formula & space group & system & functional & remark & result \\
\hline
TiAl$_3$ & I4/mmm, tetragonal & substitutional vanadium impurity at the titanium site (site 1 of 2), x_V = 12.5% & r²SCAN & - & mean density of states in a window of roughly ±0.4 eV centred on E$_F$ 0.366 states/eV per atom \\
UCoAs2 & P4/nmm & neutral Co-on-U antisite, 32-atom cell & PBEsol & doubtful & mean outward NN displacement Δr around the defect -0.053 Å; maximum atomic displacement in the host lattice 0.195 Å \\
B2 PdCu & - & substitutional silicon impurity at the palladium site (SiPd), 1-in-16 replacement & r²SCAN & - & mean density of states in a window of roughly ±0.4 eV centred on E$_F$ 0.500 states/eV per atom \\
Fe$_3$Co$_2$Pd$_4$Ni$_3$ & Pmm2, orthorhombic & neutral palladium antisite on the cobalt site (PdCo) (next to 2 Co, 4 Fe and 6 Pd), periodic cell with 48 atoms & PBEsol & - & mean density of states in a window of roughly ±0.4 eV centred on E$_F$ 0.795 states/eV per atom; spin polarization near E$_F$ -55.55 %; total magnetization of the cell 60.87 μB; largest local spin magnetic moment μ$_{spin}$ 3.077 μB \\
Ca$_4$AuSnN$_2$ & Amm2, orthorhombic & - & HSEsol & - & mean density of states in a window of roughly ±0.2 eV centred on E$_F$ 0.179 states/eV per atom \\
Zr$_3$PdAu$_2$Zn$_3$ & P$\bar{6}$2m, hexagonal & - & PBEsol & - & lowest zone-centre optic mode frequency (negative when imaginary) 87.28 cm-1 \\
PdTi2Ge2 & P4/mbm & (100) surface, 12.8 Å film & PBEsol & - & workfunction 3.79 eV \\
W2Ga2Al7 & - & (010) film, about 12 Å thick (on the ordered crystal's own axes) & LDA (VWN) & - & mean density of states in a window of roughly ±0.2 eV centred on E$_F$ 0.528 states/eV per atom \\
PdAgO3 & Cmmm & N substituting for O (3-fold site), 1 in 18 & r²SCAN & - & ΔE$_{sub}$ 2.71 eV \\
ZrPd$_2$Au(100) surface & I4/mmm, tetragonal & slab thickness = 6.0 Å & r²SCAN & - & mean NN distance 2.798 Å; film thickness measured between the outermost atomic centers 4.101 Å; shortest nearest-neighbor distance 2.759 Å \\
Mg2Ni3B & R-3m & Al substituting for Ni, 1 in 12 & rev-vdW-DF2 & doubtful: it includes the strain energy of another functional's geometry & ΔE$_{sub}$ 0.06 eV \\
Pd$_8$SnAs$_2$ & P$\bar{1}$, triclinic & - & HSE06 & - & calculated energy band gap 0.00 eV \\
CaRhGe$_3$ & I4mm, tetragonal & substitutional cadmium impurity at the calcium site (CdCa), 1-in-5 replacement & rMS-RPBEl & - & mean density of states in a window of roughly ±0.4 eV centred on E$_F$ 0.367 states/eV per atom \\
RbLiCdS$_2$ & I$\bar{4}$m2, tetragonal & - & r²SCAN & - & unit-cell parameter a 4.196 Å; unit-cell parameter c 13.85 Å \\
LiNi$_2$P$_2$ & I4/mmm, tetragonal & neutral phosphorus vacancy (VP), 25-atom cell, μ$_i$ = μ$_i$(pure element) & LDA & doubtful: it includes the strain energy of another functional's geometry & defect formation enthalpy ΔH$_f$ 2.93 eV \\
HfRuSi & Pnma & (100) surface, 6.4 Å film & BLYP & - & mean density of states in a window of roughly ±0.2 eV centred on E$_F$ 0.978 states/eV per atom \\